At the PBE0-D3(BJ) on r2SCAN+rVV10 geometries level, the reaction Si-CH3 + HCl → Si-Cl + CH4 of one molecule with one Si-CH3 bond in amorphous carbon-doped silicon oxide (SiCOH) with a methyl/Si molar ratio of two thirds (represented by Si27C18O45H54) (site selected as typical, Si–C distance 1.84 Å, first shell of 3 O and 1 C for the attacked Si, 3 H and 1 Si for the leaving C, Si–C–neighbor angles 111°, 111°, 111°) (remark: the same calculation in r2SCAN+rVV10 missed its lab check on reaction energies; the glass is a bond-switching model) shows a reaction energy (from the free gas and the empty glass, with the by-product removed to the gas, negative if favourable) of -1.03 eV.
According to HISS, Mg replacing Si in 4H-SiC (at the k site of Si, total magnetic moment 3 μ_B for q = +1 and 2 μ_B for q = 0) (remark: this method missed its lab check) has a transition level above valence band (+1/0) of 0.52 eV and a transition level below conduction band (+1/0) of 3.16 eV.
At the r2SCAN+rVV10 level, the (211) surface of antipolar orthorhombic (Pbca) Hf0.5Zr0.5O2 (long axis a, with water at a chemical potential of -1.5 eV from a free molecule's energy at 0 K, lowest termination found) (remark: not checked against measurements) shows a water coverage of 4.4 H2O per nm².
According to HSE06 ΔSCF on r2SCAN+rVV10 geometries, an Al atom (in AlCl3HHfO2; bonded to 2 O, and to 2 O of the surface) of the adsorbed product of the step Al-O-H* + HfCl4 → Al-O-HfCl3* + HCl (earlier: AlMe3 monomer binds at O-H and loses Me as CH4, then H2O replaces the grafted group's Me with OH, releasing CH4 (twice)) on α-cristobalite SiO2(101) surface with 4.9 single silanol groups per nm² (surface coverage 0.61 nm⁻²) (remark: its lab check passed, but had no case like this; its calibration, in a metal, may not carry over; the product may have lower forms) has a core-level Al 2p3/2 binding energy (from the vacuum level of the adsorbate-free surface, calibrated to one measured line) of 80.22 eV.
At the optB88-vdW//r2SCAN+rVV10 level, the reaction Ru(PhEt)(Et-chd) → Ru(PhEt)* + Et-chd* (Ru(PhEt)(Et-chd) = (1-ethyl-1,4-cyclohexadiene)(ethylbenzene)ruthenium) at a full inhibitor layer of aniline (bound by aniline → C6H6N* + ½ H2; 1.9 per nm²), less one molecule per cell, on bare (0001) face of ruthenium (1.57 nm² supercell) (remark: not checked against measurements) shows a reaction energy (from the separated reactants to the adsorbed products) of -2.76 eV.
At the r²SCAN level, an extra Ru atom in hydrogenated amorphous silicon carbonitride (SiCN:H) with 21% H (charge -1, Fermi level at mid-gap, mean over cells' lowest sites) (remark: not checked against measurements; the glass is a bond-switching model; the guest binds to a flaw of the glass in some cells; the glass settled further in some cells) shows a solution energy (against bulk Ru) of 0.19 eV and a solution energy (against a free Ru atom) of -6.09 eV.
At the r2SCAN+rVV10 level, tetrakis(ethylmethylamido)hafnium adsorbed on bare Pt(111) (1.07 nm² cell) (remark: crowded by its periodic images; its electronic state is in doubt) shows a shortest distance from the molecule's Hf to the surface's Pt of 2.81 Å, a shortest distance from the molecule's N to the surface's Pt of 2.09 Å, an elongation of the molecule's most stretched Hf-N bond on adsorption of 18 % and a net Bader charge of the adsorbed molecule of 0.65 e.
According to CCSD(T)//PBE0-D3(BJ), the gas-phase reaction SeF → Se + F has a bond dissociation enthalpy at 298 K of 318.8 kJ/mol.